Simulation summary

LDA on r²SCAN+rVV10 geometries predicts that the Mo(110)/w-Al0.67Sc0.33N(0001)/Mo(110) capacitor in short circuit (8 cation planes thick, ordered alloy with zigzag chains of the rarer cation, bcc Mo strained to fit the film, abrupt single-domain model, with 1/3 N removed and 1/3 O added for each outermost cation at its top interface, polarized away from the top interface) (remark: not checked against measurements; includes any change in the interface's reconstruction) has a change in total energy upon N replacement at the stoichiometric interface, relative to N2 and O2 at 0 K, uncorrected of -2.51 eV per N replaced. PBEsol with a finer k-mesh on r²SCAN+rVV10 geometries predicts that the Pt(111)/w-Al0.67Sc0.33N(0001)/Pt(111) capacitor in short circuit (8 cation planes thick, ordered alloy with zigzag chains of the rarer cation, fcc Pt strained to fit the film, abrupt single-domain model, with 1 N removed and 1 O added for each outermost cation at its top interface, polarized toward the top interface) (remark: not checked against measurements; includes any change in the interface's reconstruction) has a change in total energy upon N replacement at the stoichiometric interface, relative to N2 and O2 at 0 K, uncorrected of -2.98 eV per N replaced.